Simulation summary

* Mn₂InAl (P4/mmm): MACE-MPA-0 (machine-learned potential) (remark: without LO-TO splitting) highest phonon wavenumber at q = 0 (without LO–TO splitting) 270 cm-1
* KAg₃HgC₆N₆ (P312): DFT-PBEsol (remark: doubtful: it relaxed to a cell whose proportions differ from the given one's by over 8%) hole effective mass m_h* harmonically averaged over directions 0.750 m_0
* CsAg₂AuS₂ (C2/c), cell parameters taken from RbAg₂AuS₂: DFT (LDA) hole effective mass m_h* harmonically averaged over directions 0.492 m_0
* Ti₂RuNiBi₂ (I4̄2d): hybrid DFT (HSE06) formation enthalpy -0.44 eV/atom
* PbB₂ZrO₆ (R3̄): RPA@r²SCAN formation enthalpy -2.69 eV/atom
* Mn3Fe9NiPt2 (Cm): MACE-MPA-0 (machine-learned potential) shear modulus (VRH average) 34.11 GPa, Young's modulus (Voigt–Reuss–Hill average) 93.18 GPa, ν_H 0.366, longitudinal sound velocity v_l (polycrystalline) 4.003 km s⁻¹, polycrystalline transverse sound velocity 1.842 km s⁻¹, Debye temperature derived from elastic moduli 267.7 K
* α-Fe₂O₃ (R3̄c): r²SCAN+rVV10 maximum spin magnetic moment on a single atom 4.184 μ_B [expt.: ordered moment 5 μB (α, corundum, for Fe, approximate, neutron diffraction)]
* BaSb (P6₃/mmc): DFT (r2SCAN) calculated E_gap 0.00 eV
* Ba₃SiS (Imma): DFT-PBEsol bulk modulus B_0 29 GPa
* NbVPt₆ (P4/mmm): MACE-MPA-0 (machine-learned potential) formation enthalpy -0.51 eV/atom
* Sc₄TeSe₅ (C2): evGW0@PBEsol calculated E_gap 2.20 eV
* ZrCo₅NiGe₆ (Cmm2), ε_biax = -2% in the (010) plane: DFT-PBEsol electronic density of states near the Fermi level (within about 0.4 eV) 0.697 states/eV per atom, DOS spin polarization near E_F 0.54 %, maximum spin magnetic moment on a single atom 0.167 μ_B, average in-plane normal stress (+ tensile, − compressive) -8.982 GPa